Calculated properties

a-InGaZnO₄ at a low density of 5.53 g/cm³, H atom (neighbours In at 2.23 Å (which has 5 O); nearest O at 1.76 and 2.51 Å; H at 2.27 Å) at an O vacancy holding two H (charge +1; as two H on metals; the missing O was bonded to 2 In, 1 Ga and 1 Zn; nearest metals Ga at 1.7 Å, Zn at 2.0 Å, In at 2.6 Å, In at 2.9 Å and Ga at 3.1 Å) by HSE06 on r2SCAN geometries (remark: a learned potential made the glass; the structure isn't a minimum in HSE06; this form is never the stable one in HSE06) -> local s spin magnetization inside the PAW sphere 0.231 electrons